DFT results

Compound & Case & Theory & Remark & Surface work function prior to functionalisation [eV] \\
\hline
bare Cu(111) substrate & ordered monolayer of the thiol C11H25NS (R-SH → RS* + ½ H2, R = 11-aminoundecyl), 1-molecule cell, 4.55 molecules/nm² & BEEF-vdW on rev-vdW-DF2 geometries & not checked against measurements & 4.98 \\
bare Mo(110) & ordered monolayer of the amine C8H19N (R-NH2 → RNH2*, R = octyl), 4.09 molecules per nm², 2 per cell & optB88-vdW on rev-vdW-DF2 geometries & not checked against measurements; noisy by about 0.05 eV & 4.85 \\